Calculated properties

rVV10 predicts that a neutral H-site vacancy in HPbOI (space group C2/m) (32-atom simulation cell, with respect to the elemental phases) has an E_f of 2.33 eV.
HSE06 gives a (1 0 0) slab of Hg2CdSe2Te (space group Cmc21) (6.6 Å thick film) a theoretical band gap E_g of 2.21 eV.
PBEsol predicts that a (101) surface slab of CrW2 (film thickness ~12 Å, {310}-oriented with respect to the parent cubic axes, Mn in place of the outermost W) (remark: doubtful) has a mean nearest-neighbour distance of 2.551 Å, a distance between the outermost atomic planes of 10.24 Å and a minimum distance d_min from a substitution site to any atom in the rest of the slab of 2.513 Å.
r2SCAN+SOC predicts that a (1 1 1) slab of SnCu3 (space group Pm-3m) (4.4 Å thick film) has an E_surf of 0.87 J m⁻².
r2SCAN predicts that Bi replacing Se (next to 3 Cu and 1 Mn) in WMnCu6Se8 (space group P-4m2) (1 of 16 replaced) has a net spin magnetization integrated over the cell of 5 μB and a maximum local spin moment of 3.607 μB.
PBEsol gives AlB2AsPSb (space group Cm) a formation energy from the elements of 0.07 eV atom⁻¹.
MACE-MPA-0 (machine-learned potential) gives a (1 0 1) slab of BiPr2O2 (space group I4/mmm) (3.8 Å thick film) an E_surf of 0.72 J m⁻².
r2SCAN+D3(BJ)-ATM predicts that neutral interstitial C in In8IrO8 (space group I4/mmm) (periodic cell with 34 atoms) has an electronic density of states near the Fermi level (within about 0.4 eV) of 0.004 states/eV per atom, a net spin magnetization integrated over the cell of 0.000 μB and a maximum local spin moment of 0.000 μB.
LDA predicts that Mg2BrI3 (space group Pm) has an average electronic part of the relative permittivity of 3.981, a directionally averaged long-wavelength refractive index of 1.995 and a min. optical phonon freq. at Γ (imag. as negative) of 66.65 1/cm.
r2SCAN-L gives a neutral C-site vacancy (next to 1 Nb, 1 Ta and 4 Ti) in NbTaTi2C4 (space group I4/mmm) (periodic cell with 32 atoms) an electronic density of states near the Fermi level (within about 0.4 eV) of 0.321 states/eV per atom.
PBEsol predicts that Ta5Nb2 (space group I4/mmm) has a compression modulus of 201 GPa.
PBEsol predicts that a (1 1 0) slab of AlWO4 (space group C2/m) (4.8 Å thick film) has an E_surf of 1.41 J m⁻².